First-principles data

G0W0@ωB97X-D3(BJ)//ωB97X-D3(BJ) gives gaseous ZnCl2(NCMe) (name: (acetonitrile)dichlorozinc) a BE of occupied level 1 (levels counted from the highest, degeneracies grouped) of 10.6 eV.
r²SCAN molecular dynamics gives one impact of a neutral 25 eV H atom on initially clean buckled-dimer Si(100)-p(2×2) with 13.5 F atoms added per nm² (normal incidence, impact parameters 0.72 Å to F (1.0 Å above the surface) and 1.81 Å to Si (0.2 Å below), slab at 0 K, depth measured from the topmost host atom, positive inward) (remark: one trajectory, not a mean) a shortest projectile–atom distance in the 5.7 fs snapshot of 1.41 Å, a shortest projectile–atom distance in the 6.6 fs snapshot of 1.01 Å, a shortest projectile–atom distance in the 12.5 fs snapshot of 0.78 Å, a shortest projectile–atom distance in the 15.4 fs snapshot of 1.51 Å, a shortest projectile–atom distance in the 25.3 fs snapshot of 1.25 Å and a shortest projectile–atom distance in the 34.7 fs snapshot of 1.80 Å.
r²SCAN+rVV10 predicts that a freestanding HfO2 membrane with (001) faces and 6 cation layers, derived from the tetragonal P42/nmc polymorph (orientation referred to a 3.6 Å × 3.6 Å × 5.2 Å cell, in-plane strain ε_xx = ε_yy = -3%, uncovered faces) (remark: not checked against measurements; it may have no barrier to the lower form; only metastable) has a surface energy σ (mean of both faces, relative to the equally strained crystal) of 1.68 J/m^2, an energy difference ΔE relative to the undeformed monoclinic (P21/c) bulk crystal of 670.0 meV per cation, an E_rel with respect to the lowest minimum located for this film of 14 meV per cation and a size of the vacuum-level shift from one face to the other of 0.00 eV.
r²SCAN with HSE06 band edges gives Ba on La's site in hexagonal La2O3 (space group P-3m1) (in the growth that favours it most, with chemical potentials relative to the elements of -4.49 eV for Ba and -7.53 eV for La) (remark: the defect may not keep this charge in a larger cell; not checked against measurements) an E_form at the VBM (q = +3) of 1.11 eV.